DFT results

formula & space group & system & functional & remark & result \\
\hline
C & Fd-3m & Ge on C's site next to a vacancy of C, charge -1, spin 1/2, about C2h symmetry, nucleus: Ge with 6 C at 2.00 to 2.02 Å, part of the defect, 2.02 Å from the atom with the most spin & r²SCAN on HSE06 geometries & - & quadrupole coupling eQVzz/h of ⁷³Ge 21.2 MHz; net spin on the atom (in its Voronoi cell) -0.006 electrons \\
surface step TiI_ads → Ti_ads + I_ads on Al3Ti(110) (Al-terminated) with 10.7 C per nm² preadsorbed & - & periodic surface cell of 1.4 square nanometres & harmonic transition-state theory on RPBE//rev-vdW-DF2 & the surface itself rearranges; the layer has a lower arrangement that the search missed; may include a further rebuilding of the surface & log10 of the forward rate constant in s⁻¹ (200 °C) 9.7; log10 of the forward rate constant in s⁻¹ (300 °C) 10.1; log10 of the forward rate constant in s⁻¹ (400 °C) 10.4 \\
the reaction Al(N(CH3)2)2Cl* → Al(N(CH3)2)2* + Cl* on Al/Ru-terminated RuAl(110) & - & - & optB88-vdW//rev-vdW-DF2 & the same calculation in rev-vdW-DF2 missed its lab check; the top lies below the separated reactants or products & activation barrier from the adsorbed reactant 0.45 eV; energy of the transition state relative to the gas-phase reactant -2.53 eV \\
H-terminated Ge(100)-(2×1) (one H per dimer atom) & - & surface Ge atom (bonded to 3 Ge, and to C of the adsorbate; level with the adsorbate-free surface's top heavy atom) beside the adsorbed product of the step Ge-H* + ZnEt2 → Ge-Et* + ZnHEt, surface coverage 0.78 nm⁻² & r²SCAN on r²SCAN+rVV10 geometries & the product may have lower forms & Bader charge of Ge (ground state) 0.39 e; Bader charge of Ge (with the core hole, counting its charge) 0.05 e \\
gallium phosphide (GaP) & F-43m & substitutional S on the P site at the P core of a Lomer dislocation, Burgers vector 1/2⟨110⟩, line along ⟨110⟩, glide plane (001), core structure: 5/7 ring, one defect per 15.4 Å of line & HSE06 on r²SCAN geometries & the same calculation in r2SCAN missed its lab check in Si; may be much too strong, as the cell's other dislocations add to the shear; includes the potential of a charged line, which depends on the cell; the crystal between the cell's cores is strongly sheared & binding energy to the dislocation (positive if they attract, Fermi level 0.37 eV above the valence band) 0.10 eV; binding energy to the dislocation (positive if they attract, Fermi level 1.59 eV above the valence band) 0.62 eV \\
bare monoclinic ZrO2(-111) & - & C atom (bonded to 3 H and C; one of 4 alike) of intact adsorbed Zr(NEtMe)4, coverage 0.75 per nm² & HSE06 ΔSCF on r²SCAN+rVV10 geometries & not checked against measurements & core-level C 1s binding-energy shift (relative to C bonded to 3 H and C in gaseous Zr(NEtMe)4) -0.36 eV \\
low-cristobalite SiO2(101) carrying 4.9 single (Q³) SiOH groups per 100 Å² & - & reaction Ga-O-H* + TiCl4 → Ga-O-TiCl3* + HCl (next cycle's ligand exchange; following O-H* + GaMe3 → O-GaMe2* + CH4 and then O-GaMe2* + H2O → O-GaMe(OH)* + CH4 and then O-GaMe(OH)* + H2O → O-Ga(OH)2* + CH4; the grafted Ga is bonded to one O and one OH of the surface), computational cell spanning 1.63 nm^2 & transition-state theory on HSE06-D3(BJ)//r²SCAN+rVV10 & r2SCAN+rVV10 missed its lab check on barriers; the starting surface has a lower form & log10 of the rate of crossing the barrier in s⁻¹ (from the gas at 1 Torr, per free site, 400 °C) 4.3; log10 of the rate constant of crossing the barrier in s⁻¹ (from the adsorbed state, 100 °C) 4.9; log10 of the rate constant of crossing the barrier in s⁻¹ (from the adsorbed state, 200 °C) 6.7; log10 of the rate constant of crossing the barrier in s⁻¹ (from the adsorbed state, 300 °C) 7.9; log10 of the rate constant of crossing the barrier in s⁻¹ (from the adsorbed state, 400 °C) 8.8 \\
cubic zinc selenide & - & vacancy-H pair (V_Se–H_i), charge -1, C2v symmetry, local vibrational mode: the highest of 3, an asymmetric Zn-H-Zn stretch & PBEsol at r²SCAN's lattice & the cell may be too small; rough, as the stretch pulls hard on its neighbours & harmonic wavenumber (64-site cell, one k-point) 1362 cm-1 \\
bare cubic TaN(100), distorted & - & surface Ta atom (bonded to 5 N, and to Zn and C of the adsorbate; 0.6 Å below the adsorbate-free surface's top heavy atom; one of 2 alike) beside intact adsorbed ZnEt2, coverage 0.65 per nm² & RPBE ΔSCF on r²SCAN+rVV10 geometries & its lab check passed, but had no case like this; the thin slab distorts; the surface is metastable, as it has a lower form; the slab is probably too thin, so it may be 0.4 eV off; its calibration, in a metal, may not carry over & core-level Ta 4f7/2 binding energy (from the Fermi level, calibrated to one measured line) 23.73 eV \\
molybdenum monocarbide (MoC) & P-6m2 & vacancy-mediated Ge diffusion, replacing molybdenum, with a molybdenum-site vacancy as its partner & optB86b-vdW on r²SCAN geometries & the same calculation in r2SCAN missed its lab check & activation energy of diffusion at a fixed vacancy concentration 2.26 eV \\
monoclinic hafnia & P2_1/c & Nb-Sr pair (Nb_Hf–Sr_Hf), lowest-energy structure taken separately for each charge & HSE06 & the supercell may bias an open shell's anisotropy; not checked against measurements & slope of the formation energy with tensile biaxial strain in the (001) plane (charge -2, Fermi level at the valence band top) -300 meV/%; slope of the formation energy with tensile strain under uniaxial stress along [100] (charge -2, Fermi level at the valence band top) -152 meV/% \\
bare Al(111) surface & - & ordered monolayer of the sulfonic acid C18H38O3S (R-SO3H → RSO3* + ½ H2, R = octadecyl), surface density 3.63 molecules per nm², 1 in each cell & r²SCAN+rVV10 on rev-vdW-DF2 geometries & not checked against measurements; a thicker slab binds a little more weakly & reaction energy per molecule (from the uncoated surface and the gas, negative if favourable) -3.59 eV \\